First-principles data

HSE gives interstitial germanium in beta-NaFeO2-type ZnGeN2 a (-1/0) level relative to the valence band maximum of 3.14 eV and a (-1/0) level's depth below the conduction band minimum of 0.12 eV.
r2SCAN+rVV10 with HSE06 band edges predicts that a sulfur vacancy in Bi2TeS2 (No. 160) (lattice site 3a (0 0 0.83), growth environment most favourable for its incorporation) (remark: further charges may be stable) has a defect formation enthalpy with the Fermi energy at midgap of 0.33 eV.
r2SCAN with HSE06 band edges gives a nickel-on-tin substitution in ordered MgSn0.5Si0.5P2 (No. 82) (defect formation energy minimized over growth conditions) a defect formation enthalpy with the Fermi energy at midgap of 2.52 eV.
r²SCAN predicts that a (201)-oriented surface of β-LaS2 (terminated by S over S and 2 S, from the bulk band edges) has a CBM depth below vacuum of 3.80 eV.
r²SCAN gives a neutral Si vacancy in ε-FeSi (P213) (Si-rich) a defect formation energy without geometry optimisation of 2.46 eV and a net magnetic moment change Δμ of 2.2 μB.
r2SCAN+rVV10 predicts that SrSn2I6 (No. 12) has an E_exf of 10.7 meV/Å^2, a per-atom exfoliation energy of 65 meV per atom and an ionization potential (IP) of the isolated layer of 6.16 eV.
r2SCAN+rVV10 gives a (0001)-oriented surface of ordered Ba0.25Sr0.75Cu (No. 156) (terminated by Sr over 2 Cu, Sr and Sr) an electron work function of 2.81 eV.
r2SCAN with HSE06 band edges gives interstitial H in Bi2Mo3O12 (P21/c) a no. of unpaired electrons for defect charge +1 of 0.00 and a no. of unpaired electrons for defect charge 0 of 1.
r²SCAN predicts that the (001) surface of Sc2WO6 (P42/mnm) (ending in Sc over 2 O) has a specific surface energy of 1.48 J m-2.
r²SCAN predicts that a neutral phosphorus vacancy in MoNiP (No. 189) (2d (1/3, 2/3, z) with z = 0.5, P-rich chemical potentials) has a formation energy of 2.94 eV.
r2SCAN with HSE06 band edges gives an erbium-on-zinc substitution in ordered ZnGeAs0.5P1.5 (No. 5) (remark: 4f levels left out) a (0/+1) level relative to the valence band maximum of 1.56 eV, a (0/+1) level's depth below the conduction band minimum of 0.24 eV, a (-1/0) level relative to the valence band maximum of 1.79 eV and a (-1/0) level's depth below the conduction band minimum of 0.00 eV.
HSE gives a complex of a tantalum-on-zirconium substitution and hydrogen in an interstitial position in m-ZrO2 an association energy (energy cost of separating the pair) for Fermi level at the host's own trapped hole's level of -0.11 eV, an association energy (energy cost of separating the pair) for Fermi level in the middle of the gap of -0.11 eV, an association energy (energy cost of separating the pair) for Fermi level at the conduction band minimum of 0.13 eV and an association energy (energy cost of separating the pair) for neutral pair from neutral constituents of 2.04 eV.
r2SCAN with HSE06 band edges gives interstitial gallium in yttrium gallium garnet (Y3Ga5O12) a no. of unpaired electrons for defect charge +3 of 0.00, a no. of unpaired electrons for defect charge +2 of 1 and a no. of unpaired electrons for defect charge +1 of 0.00.
r2SCAN with HSE06 band edges predicts that a niobium-on-zirconium substitution in ordered Hf0.75Zr0.25O2 (No. 121) has a no. of unpaired electrons for defect charge +1 of 0.00, a no. of unpaired electrons for defect charge 0 of 1 and a no. of unpaired electrons for defect charge -1 of 2.
r²SCAN gives ScCrO4 (No. 141) a net magnetization of 0.17 μ_B/atom.
DD-RSH-CAM predicts that hydrogen in an interstitial position in ordered Cd0.75Zn0.25O (No. 31) has a (0/+1) level relative to the valence band maximum of 1.90 eV and a (0/+1) level's depth below the conduction band minimum of 0.01 eV.
r2SCAN+rVV10 gives a (1110)-oriented surface of ordered GeTe0.8Se0.2 (No. 139) (terminated by Ge5Te4Se over Ge5Te4Se) an electron work function of 4.55 eV.
r²SCAN gives a (11-21)-oriented surface of YPtIn (No. 189) (terminated by PtIn over Y) an electron work function of 4.08 eV.
HSE predicts that a chemically disordered alloy of CuSc0.5Ga0.5O2 (No. 166) has a calculated energy gap including spin-orbit interaction of 3.07 eV, a lowest direct bandgap E_g^dir at the computed k-points of 3.82 eV and a calculated band-gap bowing of 0.82 eV.
r2SCAN with HSE06 band edges predicts that a nitrogen-on-oxygen substitution in Ruddlesden-Popper Ba2SnO4 (Wyck. 4c, x/a = 0, y/b = 0.5, z/c = 0) has a PL band width W(300 K) for hole capture by the -1 state of 0.55 eV.
HSE predicts that a complex of a molybdenum-on-indium substitution and a zirconium-on-indium substitution in cubic In2O3 has an association energy (energy cost of separating the pair) for (Mo(In)-Zr(In)) (q = +4) formed from Mo(In) (q = +3) + Zr(In) (q = +1) of -0.90 eV, an association energy (energy cost of separating the pair) for (Mo(In)-Zr(In)) (q = +3) formed from Mo(In) (q = +2) + Zr(In) (q = +1) of -0.61 eV and an association energy (energy cost of separating the pair) for (Mo(In)-Zr(In)) (q = +2) formed from Mo(In) (q = +1) + Zr(In) (q = +1) of -0.28 eV.
r²SCAN predicts that Ti in dilute solid solution in V2AlC MAX phase (No. 194) (remark: it replaces V; with a chemical potential of -0.86 eV for the replaced atom) has a solution energy relative to the elemental solute of -1.24 eV.
r2SCAN with HSE06 band edges predicts that Sb on Te's site in Mg3TeO6 (R-3) (site 3a at 0 0 0) (remark: further charges may be stable) has a (-1/0) level relative to the valence band maximum of 1.51 eV and a (-1/0) level's depth below the conduction band minimum of 3.59 eV.
r2SCAN+rVV10 gives Rh2SbTe2 (No. 194) an E_exf of 42.8 meV/Å^2, a per-atom exfoliation energy of 115 meV per atom, a monolayer density of states at the Fermi level of 0.42 per eV per atom, a monolayer WF of 4.99 eV and a vertical distance between the top and bottom atoms of a layer of 5.66 angstrom.